First-principles data

Q: What does PBEsol give for Li2ZnSiS4 (I-42m)?
A: The bulk modulus is 51 GPa.

Q: What does r²SCAN give for strontium gold antimonide (SrAu4Sb) (F-43m, cubic)?
A: The bulk modulus is 96 GPa.

Task: estimate the HSE06 result for 2H-BaNiO3 (P63/mmc) (-1% uniaxial strain along [0001]).
Answer: lattice constant a 5.654 Å, lattice constant c 4.727 Å, density 6.194 g/cm³, mean distance to the nearest neighbour 2.047 Å, shortest distance from Ni to its first shell of neighbours 1.851 Å and longest distance from Ni to its first shell of neighbours 1.851 Å
As measured, unstrained BaNiO3 (2H-BaNiO3 type, P63/mmc) has a = 5.629, c = 4.811 Å.

Q: What does RPA@r2SCAN give for NbTaS3Se (P3m1, trigonal)?
A: The energy of formation is -1.13 eV/atom.

Q: What does PBEsol give for Sc2Au3In2 intermetallic (R-3m, rhombohedral)?
A: The calculated band gap is 0.00 eV.

Q: What does r²SCAN give for magnesium zinc telluride (Mg3Zn2Te5) (I-4m2, tetragonal) (uniaxially strained by +1.5% along [001])?
A: The volume is 31.8 Å³/atom.

Q: What does HISS give for PbGeSi3 (R3m) (on the lattice of SnGeSi3)?
A: The density of states within about 0.2 eV of the Fermi level is 0.081 states/eV per atom.

Task: estimate the r²SCAN result for HfSi7 (Fm-3m).
Answer: density of states within about 0.2 eV of the Fermi level 0.350 states/eV per atom